DFT results

| formula | space group | system | method | remark | result |
|---|---|---|---|---|---|
| Co5PtAl8 | P2/m | - | PET-OMat-S (machine-learned potential) | - | shear modulus (Hill average) 82.52 GPa; Young's modulus (Hill average) 208.0 GPa; highest zone-centre vibration of the computed cell 387.1 cm⁻¹; Poisson's ratio (Hill average) 0.260; longitudinal speed of sound in a polycrystal 6.386 km/s; transverse speed of sound in a polycrystal 3.636 km/s |
| W5Ag2 | C2/m | (100) surface, 9.2 Å film | GGA-PBEsol | - | surface energy 1.69 J/m2 |
| NiF3 | R-3 | (11-20) surface, 7.2 Å film | HSE | - | net moment 0.25 μB/atom |
| Hf4Ru7Si6 | Im-3m | neutral Hf vacancy, 34-atom cell | GGA-PBEsol | - | density of states within about 0.4 eV of the Fermi level 0.715 states/eV per atom |
| Mn3CoSi4 | R3 | substitutional nickel on the cobalt site (Ni_Co), 1-in-4 replacement | GGA-PBEsol | - | substitution energy 0.19 eV |
| (110)-oriented L21 TiCo2Sn surface | - | film thickness 6.4 Å | GGA-PBEsol | - | mean distance to the nearest neighbour 2.485 Å; distance between the film's outermost nuclei 4.698 Å; shortest distance between two atoms 2.412 Å |
| PdCuAsO | P4/nmm | - | MACE-MPA-0 (machine-learned potential) | - | volume 17.1 Å³/atom |
| Cd3Zn2Te5 | I-4m2 | - | HSE | - | lattice constant a 4.511 Å; lattice constant c 32.16 Å; density 5.614 g/cm³; mean distance to the nearest neighbour 2.743 Å; shortest distance between two atoms 2.689 Å |
| KNaPH | P3m1 | - | HSE | - | computed band gap 1.83 eV |
| NbMoCo4 | P-3m1 | (10-10) surface, 12.1 Å film | HSEsol | doubtful | work function 4.32 eV |
| Y2O3 (yttrium sesquioxide) | - | film with its surfaces parallel to the (001) planes, roughly 13 angstroms thick | HSE | - | computed smallest direct gap 3.583 eV |
| Sr3STeSe | P2/m | - | PBEsol+D3(BJ) | - | volume 29.7 Å³/atom |
| MgCdZn2Se4 | Pmm2 | neutral zinc-on-cadmium antisite (Zn_Cd), 32-atom host supercell | B3LYP | - | computed widest gap near the Fermi level 2.567 eV; computed gap between filled and empty levels 2.567 eV |
| Ta2W4CN5 | P3m1 | neutral missing nitrogen atom (v_N) (site 5 of 5), 48-atom host supercell | HSE | - | density of states within about 0.4 eV of the Fermi level 0.318 states/eV per atom |
| (001)-oriented Y4Ga2N surface | I4/mmm | film thickness 7.4 Å | HSE | - | computed band gap 0.00 eV |
| TaPdNiTe3 | P21/m | two-dimensional structure, 1L | rVV10 | - | energy of formation -0.21 eV/atom |